First-principles data

| Compound | Space group | Theory | Result | lab value |
|---|---|---|---|---|
| Li2CaAl | Fm-3m | r2SCAN | density 1.60 g cm⁻³; energy relative to competing phases 22 meV per atom; cohesive energy Ec 2.34 eV/atom; total DOS at the Fermi energy 0.71 per eV per atom | - |
| cubic Nb6GaAs | Pm-3, No. 200 | r²SCAN+rVV10 | density 8.62 g cm⁻³; energy relative to competing phases 61 meV per atom; cohesive energy Ec 6.16 eV/atom; total DOS at the Fermi energy 1.28 per eV per atom | - |
| cubic La3Al5O12 | Ia-3d, No. 230 | r2SCAN | density 5.18 g cm⁻³; energy relative to competing phases 70 meV per atom; cohesive energy Ec 6.66 eV/atom | - |
| monoclinic ZnSb2 | P21/c, No. 14 | r²SCAN+rVV10 | density 5.60 g cm⁻³; energy relative to competing phases -20 meV per atom; cohesive energy Ec 2.46 eV/atom | - |
| orthorhombic ScRuNOF6 | Ima2, No. 46 | optB86b-vdW | density 2.97 g cm⁻³; energy relative to competing phases 41 meV per atom | - |
| tetragonal Re2OsAl2 | I4/mmm, No. 139 | r2SCAN | density 14.63 g cm⁻³; energy relative to competing phases 34 meV per atom; cohesive energy Ec 6.43 eV/atom; total DOS at the Fermi energy 0.49 per eV per atom | - |
| tetragonal BC2As | I-42d, No. 122 | r2SCAN | density 5.04 g cm⁻³; energy relative to competing phases 395 meV per atom; cohesive energy Ec 5.74 eV/atom | - |
| orthorhombic KPdTe | Pnma, No. 62 | PBEsol | density 5.02 g cm⁻³; energy relative to competing phases 42 meV per atom; total DOS at the Fermi energy 0.28 per eV per atom | - |
| tetragonal Be2SiCN4 | I-42m, No. 121 | r2SCAN | density 3.32 g cm⁻³; energy relative to competing phases 182 meV per atom; cohesive energy Ec 5.69 eV/atom | - |
| hexagonal LiMo3O6 | P6322, No. 182 | r2SCAN | density 5.77 g cm⁻³; energy relative to competing phases 95 meV per atom; cohesive energy Ec 5.55 eV/atom; total DOS at the Fermi energy 0.36 per eV per atom | - |
| hexagonal AgO | P6222, No. 180 | r2SCAN | density 7.93 g cm⁻³; cohesive energy Ec 2.99 eV/atom; total DOS at the Fermi energy 0.459 per eV per atom | AgO (P21/c): density = 7.44 g/cm³ (298 K) |
| rhombohedral Ag3InO6 | R-3m, No. 166 | r2SCAN | density 5.77 g cm⁻³; cohesive energy Ec 3.19 eV/atom | - |
| monoclinic LaB3O6 | C2/c, No. 15 | r2SCAN | density 4.20 g cm⁻³; cohesive energy Ec 6.93 eV/atom | density = 4.219 g/cm³ (single crystal, calculated from X-ray cell) |
| monoclinic La2B5 | P21/c, No. 14 | r2SCAN | density 5.48 g cm⁻³; energy relative to competing phases 17 meV per atom; total DOS at the Fermi energy 0.23 per eV per atom | - |
| trigonal Bi4MgS7 | P-3m1, No. 164 | r²SCAN+rVV10 | density 6.06 g cm⁻³; energy relative to competing phases 44 meV per atom; cohesive energy Ec 3.41 eV/atom | - |
| tetragonal Ba2SnO2S2 | I4/mmm, No. 139 | r²SCAN+rVV10 | density 5.60 g cm⁻³; energy relative to competing phases 17 meV per atom; cohesive energy Ec 5.06 eV/atom | - |
| trigonal TiNb2 | P-3m1, No. 164 | r²SCAN+rVV10 | density 7.38 g cm⁻³; energy relative to competing phases 16 meV per atom; cohesive energy Ec 6.14 eV/atom; total DOS at the Fermi energy 1.36 per eV per atom | - |
| monoclinic Ni4TaNb3Sb4O24 | P2, No. 3 | r²SCAN+U | density 6.41 g cm⁻³; energy relative to competing phases 9 meV per atom | - |
| tetragonal GeSiSe4 | I-4, No. 82 | r2SCAN | density 4.22 g cm⁻³; energy relative to competing phases 7 meV per atom; cohesive energy Ec 3.52 eV/atom | - |
| trigonal Na7Sr8Mg9 | P-3m1, No. 164 | r2SCAN | density 2.00 g cm⁻³; energy relative to competing phases 28 meV per atom; cohesive energy Ec 1.59 eV/atom; total DOS at the Fermi energy 0.75 per eV per atom | - |
| ZnGeN2 | I-42d | r2SCAN | density 6.09 g cm⁻³; energy relative to competing phases 6 meV per atom; cohesive energy Ec 4.06 eV/atom | - |
| monoclinic Be3Si6H8F6 | C2, No. 5 | r2SCAN | density 1.45 g cm⁻³; energy relative to competing phases 67 meV per atom; cohesive energy Ec 4.05 eV/atom | - |
| hexagonal Zr5Pt3 | P63/mcm, No. 193 | r2SCAN | density 10.86 g cm⁻³; energy relative to competing phases 16 meV per atom; cohesive energy Ec 6.59 eV/atom; total DOS at the Fermi energy 0.97 per eV per atom | - |
| monoclinic AgBiS2 | C2/c, No. 15 | r2SCAN | density 6.69 g cm⁻³; energy relative to competing phases 10 meV per atom; cohesive energy Ec 3.07 eV/atom | AgBiS2 (room-temperature phase, hexagonal, P-3m1): density = 6.94 g/cm³ (298 K, X-ray) |